When an O atom (bonded to 3 In and 1 Ga; 3.33 Å from the defect) at interstitial H (charge +1; as a hydroxyl; nearest metals Zn at 2.4 Å, Zn at 2.4 Å, In at 2.7 Å, In at 2.9 Å and Ga at 3.0 Å) in a-In–Ga–Zn–O with cation ratio In:Ga:Zn = 3:1:1 is calculated with r2SCAN (remark: not checked against measurements; a learned potential made the glass; without the cell's charged background, about 0.2 eV higher per unit of positive charge; with the core hole its sign may differ), the initial-state O 1s binding-energy shift (relative to its element's mean in the defect-free film) is 0.42 eV and the initial-state O 1s binding-energy shift (relative to the same atom without the defect) is -0.02 eV.
When an O atom (bonded to 3 In; to 4 In without the defect; 3.02 Å from the defect) at an O vacancy holding one H (charge -1; as H on metal; the missing O was bonded to 3 In; nearest metals In at 2.0 Å, In at 2.1 Å, In at 2.3 Å, In at 3.1 Å and In at 3.3 Å) in a-In–Ga–Zn–O with cation ratio In:Ga:Zn = 4:1:1 is calculated with r2SCAN (remark: not checked against measurements; a learned potential made the glass; metals trap two of the electrons, and in HSE06 such forms are almost never as stable as charge +1; includes a lasting rearrangement of the glass; without the cell's charged background, about 0.2 eV higher per unit of positive charge; with the core hole its sign may differ), the initial-state O 1s binding-energy shift (relative to its element's mean in the defect-free film) is -0.24 eV and the initial-state O 1s binding-energy shift (relative to the same atom without the defect) is -0.11 eV.